Within hybrid DFT (HSE06), the Ta_Hf-Ga_Hf associate in ordered Hf₀.₅Zr₀.₅O₂ (Pc, #7) (ordered alloy, lowest-energy configuration for each charge state) (remark: not checked against measurements) is found to have a relaxation volume (charge 0) of -4.2 Å³, a slope of the formation energy with tensile biaxial strain in the (001) plane (charge 0) of 59 meV/% and a slope of the formation energy with tensile strain under uniaxial stress along [100] (charge 0) of -19 meV/%.